## tetragonal Al2TeSe4 (space group #87), neutral vacancy on the Te sublattice (VTe)
r2SCAN+rVV10 results
remark: unsure
change in net spin moment caused by a single vacancy: 0.00 Bohr magnetons

## orthorhombic BaEr2CoO5 (space group #71), neutral vacancy on the O sublattice (VO)
r2SCAN+U results
remark: 4f moments left out
change in net spin moment caused by a single vacancy: 0.00 Bohr magnetons

## tetragonal strontium molybdate, neutral vacancy on the O sublattice (VO)
HSE06 hybrid DFT results
change in net spin moment caused by a single vacancy: 0.00 Bohr magnetons

## orthorhombic Pt2HfSi (space group #62), neutral vacancy on the Hf sublattice (VHf)
r2SCAN meta-GGA results
change in net spin moment caused by a single vacancy: 0.00 Bohr magnetons

## orthorhombic Ti3AlN (space group #63), neutral vacancy on the N sublattice (VN)
r2SCAN meta-GGA results
change in net spin moment caused by a single vacancy: 0.00 Bohr magnetons

## orthorhombic Gd3InSi (space group #65), neutral vacancy on the In sublattice (VIn)
r2SCAN meta-GGA results
change in net spin moment caused by a single vacancy: 0.76 Bohr magnetons

## Ti2InN (space group P63/mmc), neutral N vacancy
r2SCAN meta-GGA results
change in net spin moment caused by a single vacancy: 0.00 Bohr magnetons

## monoclinic SrLaZnRuO6 (space group #4), neutral vacancy on the O sublattice (VO)
r2SCAN meta-GGA results
change in net spin moment caused by a single vacancy: 0.30 Bohr magnetons